With DFT-HSE06, we obtain for an O vacancy near the interface of amorphous Al2O3 on β-Ga2O3(-201) (1.1 Å into the amorphous Al2O3 from interface 1, at a site bonded to 3 Al) (remark: one site in one model; a metastable level; this method missed its lab check) a (+1/0) trap energy level above the β-Ga$_{2}$O$_{3}$ valence band (E$_{T}$ − E$_{V}$) of 3.32 eV, a transition level below conduction band of β-Ga2O3 (+1/0) of 0.88 eV, a defect level (+1/0) above E$_{V}$ of a-Al$_{2}$O$_{3}$ of 2.64 eV and an energy from the +1/0 transition level up to the amorphous Al$_{2}$O$_{3}$ CBM of 2.80 eV.